Computed values

MgGeN2 [R3m] | r2SCAN | electron effective mass m*: 0.15 m0
stishovite (SiO2) [P42/mnm] | GLLB-SC | electron effective mass m*: 0.45 m0; vs observed: SiO2 (amorphous): electron mass = 0.5 m_e (film, tunnelling effective mass, thermally grown thin oxide, Fowler-Nordheim tunnelling)
Ca4SeS3 [Pm-3m] | PBE | electron effective mass m*: 0.41 m0
cubic CdTe, -1% biaxial strain in the (110) plane | AM05+SOC | electron effective mass m*: 0.05 m0; vs observed: unstrained CdTe (F-43m): electron mass = 0.11 m_e (298 K)
ZnMgSe2 [P3m1] | LDA | electron effective mass m*: 0.13 m0
TiSiO4 [I-4m2] | RPBE (remark: doubtful: the cell's symmetry or starting geometry may have kept it from a lower structure) | electron effective mass m*: 3.70 m0
ZnBeSe2 [R3m] | r2SCAN (remark: doubtful) | electron effective mass m*: 0.36 m0
β-CsCl | PBEsol | electron effective mass m*: 0.40 m0